DFT results

- bare Si(100) with tilted surface dimers in a p(2×2) arrangement, etch step CF4(g) → CF3 (on 1 Si) + F (on 1 Si) (CF4 breaking its C-F bond), 1.18 nm² cell: r2SCAN+rVV10 (remark: not checked against measurements; a lower path may exist) energy barrier from the adsorbed state 1.09 eV, transition-state energy relative to the separated reactants 0.89 eV, Eb,rev 3.94 eV, overall barrier height, max(Ej − Ei) for state j after state i 1.09 eV
- isolated neutral N–Nb atom pair, lowest electronic state found, classical scattering by the repulsive part of the potential, by centre-of-mass energy: scalar-relativistic CCSD(T) (remark: not checked against measurements; less sure, as one determinant describes the pair poorly) transport cross section at 100 eV 2.46 Å², transport cross section at 300 eV 1.53 Å², transport cross section at 1000 eV 0.737 Å²
- single Sn_Al defect 4.0 Å beneath the Al-terminated Al3Ta(110) surface: RPBE on rescaled rev-vdW-DF2 geometries (remark: the same calculation in rev-vdW-DF2 missed its lab check on pure metals) substitution energy referenced to solid α-Sn and solid Al 1.47 eV
- an isolated pair of neutral Ni and In atoms, lowest electronic state found: scalar-relativistic r2SCAN highest occupied molecular orbital (HOMO) energy at r = 1.3 Å -3.65 eV, highest occupied molecular orbital (HOMO) energy at r = 1.4 Å -3.80 eV, highest occupied molecular orbital (HOMO) energy at r = 1.5 Å -3.97 eV, highest occupied molecular orbital (HOMO) energy at r = 1.6 Å -4.11 eV, highest occupied molecular orbital (HOMO) energy at r = 1.8 Å -3.98 eV, highest occupied molecular orbital (HOMO) energy at r = 2 Å -3.71 eV